compound & space group & functional & DOS within ~0.4 eV of EF [states/eV per atom] \\
\hline
ordered TaAs0.5P0.5 & Imm2, orthorhombic & r2SCAN+SOC & 0.174 \\